Computed values

Hf4ScN4 in #87 by r²SCAN -> ρλ product along the least favorable axis 17.6 ×10⁻¹⁶ Ω m²
In2MnZnF6 in #225 by r2SCAN+U -> energy offset ΔE to the next same-spin valence band 0.00 eV
Sn2RuLa in #63, 119Sn Mössbauer resonance by r²SCAN -> δ(Sn) relative to CaSnO3 or SnO2 1.81 mm/s, quadrupole splitting (QS) at the Sn site -1.33 mm/s, electric field gradient (EFG) Vzz at tin nuclei 15.9 ×10²¹ V/m², EFG asymmetry parameter η at the Sn site 0.25
Mn2MoGeN in #127 by r²SCAN -> plasma energy ħω_p 3.08 eV, Fermi velocity vF (rms) 3.01 ×10⁵ m/s, bulk resistivity × electron mean free path 16.5 ×10⁻¹⁶ Ω m², smallest intraband plasma frequency 2.78 eV, Drude plasma energy (maximum over directions) 3.23 eV, resistivity–mean free path product along the best axis 15.4 ×10⁻¹⁶ Ω m²
Co3Tm2Si5 in #15 by r²SCAN -> mean atoms-in-molecules (AIM) basin volume for Tm 13.9 Å^3, mean atoms-in-molecules (AIM) basin volume for Co 13.9 Å^3, mean atoms-in-molecules (AIM) basin volume for Si 14.6 Å^3
CoK5O2S in #123 by r2SCAN+rVV10 -> avg. Bader charge (K) 0.78 e, avg. Bader charge (Co) 0.29 e, avg. Bader charge (O) -1.33 e, avg. Bader charge (S) -1.57 e
Co3MnAs4 in #10 by r²SCAN -> As 4p electron count per atom (filled states) 3.7, arsenic 4p band centre (filled states only, Fermi level at zero) -4.21 eV
Ga2RuMg in #14 by r²SCAN -> Im ε_inter at ħω = 3 eV 14, Im ε_inter at ħω = 5 eV 12
SnCu2BaSe4 in #40 by r2SCAN+rVV10 shifted to the HSE06 gap -> refractive index along the a axis at 589 nm 3.44, refractive index n along [010] at λ = 589 nm 3.16, refractive index nc at 589 nm 3.61
K3Ce3PaSe8 in R-3m by r2SCAN+rVV10 shifted to the HSE06 gap -> calculated optical absorption onset relative to Eg 0.00 eV, photon energy hν at the 10 per micron onset of direct absorption 4.23 eV, direct absorption coefficient at 589 nm 0.84 per μm, ideal solar conversion efficiency of a 0.5 micron thick PV cell without phonon-assisted absorption 18.2 %
CaGe2O5 in #2 by r2SCAN shifted to the HSE06 gap -> refractive index n at 50° from [100] (λ = 589 nm) 1.82, refractive index at 35° from [001] at a wavelength of 589 nm 1.85, index of refraction at 589 nm along a principal axis tilted 40° from b 1.87
Mn20Si12C in P2/m by r²SCAN -> net magnetic moment μ 1.6 μB per atom